Simulation summary

According to r2SCAN on a learned potential's paths, Al migration by the vacancy mechanism in GaAlP2 (space group P-4m2) (charge: 3, path: the easiest that leads in all three directions) has a 3D migration energy E_m restricted to the mobile ion's regular lattice sites of 3.32 eV.